At the r²SCAN+rVV10 level, the (100) surface of KAlF4 [I-4m2] (18.3 Å film) shows an IP of 9.4 eV.
According to MS2, a two-dimensional crystal of MoSeTe [R3m] (3 layers) (remark: doubtful) has an IP of 5.6 eV.
According to PBE, the (100) surface of TiGeO4 [Cmmm] (9.6 Å film) has an IP of 7.5 eV.
According to PBE0@PBE, a (112̄0)-oriented ordered In₀.₅Al₀.₅Sb surface [R3m] (9.1 Å film) has an IP of 5.4 eV.